Computed values

With DD-PBE0, we obtain for N on O's site in amorphous InGaZnO4 (cooled at 270 K/ps) (mean over sites) (remark: a learned potential made the glass; not checked against measurements, and a related check on crystals missed; the sites that gave a value needn't be typical) an incorporation energy of ½N2 into the O vacancy (initial charge 0, final charge -1, Fermi energy at the CBM, negative if exothermic) of -0.29 eV and an incorporation energy of ½N2 into the O vacancy (initial charge +2, final charge -1, Fermi energy at the CBM, negative if exothermic) of -1.22 eV.
With HSE06, we obtain for F_O in amorphous In-Zn oxide (In:Zn = 2:1) (mean over 3 sites with 4 In around the replaced O) (remark: a learned potential made the glass; not checked against measurements; the sites that gave a value needn't be typical) an incorporation energy of ½F2 into the O vacancy (initial charge 0, final charge +1, Fermi energy at the CBM, negative if exothermic) of -4.73 eV.